{"compound": "AuCrS2", "space_group": "R-3m", "method": "r2SCAN+rVV10", "density [g/cm³]": 6.87, "energy above competing phases [meV/atom]": -60, "cohesive energy [eV/atom]": 4.17}
{"compound": "Tm4Pt17Al3", "space_group": "P4/mmm", "method": "r²SCAN", "volume [Å³/atom]": 16}
{"compound": "β-hafnium fluoride", "method": "r²SCAN", "electronic permittivity": 2.61, "lowest optical vibration [cm⁻¹]": 81, "highest vibration at Γ, with the longitudinal shift [cm⁻¹]": 688, "largest principal refractive index": 1.63, "largest principal Born charge of Hf [e]": 5.85}
{"compound": "Rb2LiSbCl6", "space_group": "Fm-3m", "method": "r2SCAN+rVV10", "quadrupole coupling of ¹²¹Sb [mm/s]": 0.00}
{"compound": "LuCo2B2", "space_group": "I4/mmm", "method": "r²SCAN", "density [g/cm³]": 9.47, "energy above competing phases [meV/atom]": -25, "cohesive energy [eV/atom]": 5.77, "states at Fermi level [per eV per atom]": 0.31}
{"compound": "YCuS2", "space_group": "Pnma", "method": "r2SCAN+rVV10", "static dielectric constant": 14}
{"compound": "TcRh5", "space_group": "P4/mmm", "method": "r²SCAN", "formation energy [eV/atom]": -0.1}
{"compound": "LiIrGa2", "space_group": "Fm-3m", "method": "r²SCAN", "density [g/cm³]": 10.27, "energy above competing phases [meV/atom]": -9, "cohesive energy [eV/atom]": 4.13, "states at Fermi level [per eV per atom]": 0.36}
{"compound": "BeAs", "space_group": "I41/amd", "method": "r²SCAN", "formation energy [eV/atom]": -0.2}
{"compound": "Li8Tc", "space_group": "R-3", "method": "r²SCAN", "net magnetic moment [μB/atom]": 0.0}
{"compound": "HfW2N", "space_group": "I4/mmm", "method": "r²SCAN", "density [g/cm³]": 16.79, "cohesive energy [eV/atom]": 7.72, "states at Fermi level [per eV per atom]": 0.378}
{"compound": "Na2VO2N", "space_group": "Cmc21", "method": "r2SCAN+rVV10", "density [g/cm³]": 2.84, "energy above competing phases [meV/atom]": -9, "cohesive energy [eV/atom]": 4.84}
{"compound": "LaThC2", "space_group": "R-3m", "method": "r²SCAN", "density [g/cm³]": 8.44, "energy above competing phases [meV/atom]": 226, "cohesive energy [eV/atom]": 6.40, "states at Fermi level [per eV per atom]": 0.87}
{"compound": "ReTcZn", "space_group": "P-3m1", "method": "PBEsol with the coupling to phonons", "Sommerfeld coefficient γ [mJ/(mol K²)]": 6.67}
{"compound": "Heusler LiNi2Ge", "space_group": "Fm-3m", "method": "r2SCAN, for the best-conducting or the mean polarisation", "energy of the lowest plasmon for the best-conducting or the mean polarisation [eV]": 17.35}
{"compound": "L12 TmTl3", "method": "GGA-PBEsol", "rise of pressure for each kelvin at fixed volume and 300 K by PBEsol [MPa/K]": 3.65, "adiabatic warming under pressure at 300 K by PBEsol [K/GPa]": 11.5}